Computed values

r2SCAN meta-GGA gives a Si dopant on a Nb site in niobium diboride (#191) a Bader charge of Si of 1.00 e, a magnetic moment of Si of 0 μB, a relaxation volume of 0.5 Å³, a shortest Si-B distance of 2.22 Å and a shortest Si-Nb distance of 2.80 Å.